At the HISS level, Cl_O in a-Ga2O3 (at an O site originally bonded to Ga at 1.90 Å, Ga at 1.90 Å, Ga at 1.98 Å) (remark: a learned potential made the glass; not checked against measurements; one site in one model) shows a reaction energy of filling the O vacancy (negative if favourable) (from ½Cl2, charge 0 when empty and +1 when filled, Fermi level at the conduction band minimum) of -0.64 eV.
According to DD-PBE0, fluorine substituting for oxygen in amorphous gallium zinc oxide with Ga:Zn = 5:1 (at an O site originally bonded to Ga at 1.84 Å, Ga at 1.88 Å, Ga at 1.90 Å) (remark: a learned potential made the glass; not checked against measurements; one site in one model) has a reaction energy of filling the O vacancy (negative if favourable) (from ½F2, charge 0 when empty and +1 when filled, Fermi level at the conduction band minimum) of -3.51 eV and a reaction energy of filling the O vacancy (negative if favourable) (from ½F2, charge +2 when empty and +1 when filled, Fermi level at the conduction band minimum) of -6.17 eV.
At the HISS level, the chlorine-on-oxygen substitutional defect in amorphous indium-gallium-zinc oxide (In:Ga:Zn molar ratio of 1:1:2) (at an O site originally bonded to Zn at 1.94 Å, Zn at 2.00 Å, In at 2.12 Å, Ga at 2.14 Å) (remark: a learned potential made the glass; not checked against measurements; one site in one model; includes a lasting rearrangement of the glass) shows a reaction energy of filling the O vacancy (negative if favourable) (from ½Cl2, charge 0 when empty and +1 when filled, Fermi level at the conduction band minimum) of -1.78 eV and a reaction energy of filling the O vacancy (negative if favourable) (from ½Cl2, charge +2 when empty and +1 when filled, Fermi level at the conduction band minimum) of -3.61 eV.
According to hybrid DFT (HSE06), fluorine substituting for oxygen in amorphous indium zinc oxide with In:Zn = 1:3 (at an O site originally bonded to Zn at 1.99 Å, Zn at 2.02 Å, In at 2.13 Å, In at 2.30 Å) (remark: a learned potential made the glass; not checked against measurements; one site in one model; includes a lasting rearrangement of the glass) has a reaction energy of filling the O vacancy (negative if favourable) (from ½F2, charge 0 when empty and +1 when filled, Fermi level at the conduction band minimum) of -4.72 eV and a reaction energy of filling the O vacancy (negative if favourable) (from ½F2, charge +2 when empty and +1 when filled, Fermi level at the conduction band minimum) of -4.45 eV.
According to hybrid DFT (HSE06), fluorine substituting for oxygen in amorphous gallium zinc oxide with Ga:Zn = 1:1 (at an O site originally bonded to Ga at 1.86 Å, Ga at 1.87 Å, Zn at 1.93 Å) (remark: a learned potential made the glass; not checked against measurements; one site in one model) has a reaction energy of filling the O vacancy (negative if favourable) (from ½F2, charge 0 when empty and +1 when filled, Fermi level at the conduction band minimum) of -3.71 eV and a reaction energy of filling the O vacancy (negative if favourable) (from ½F2, charge +2 when empty and +1 when filled, Fermi level at the conduction band minimum) of -5.01 eV.
At the HISS level, the nitrogen-on-oxygen substitutional defect in amorphous indium-gallium-zinc oxide (In:Ga:Zn molar ratio of 1:4:1) (at an O site originally bonded to Ga at 1.85 Å, Ga at 1.91 Å, Ga at 2.01 Å) (remark: a learned potential made the glass; not checked against measurements, and a related check on crystals missed; one site in one model; includes a lasting rearrangement of the glass) shows a reaction energy of filling the O vacancy (negative if favourable) (from ½N2, charge 0 when empty and -1 when filled, Fermi level at the conduction band minimum) of -1.17 eV and a reaction energy of filling the O vacancy (negative if favourable) (from ½N2, charge +2 when empty and -1 when filled, Fermi level at the conduction band minimum) of -1.67 eV.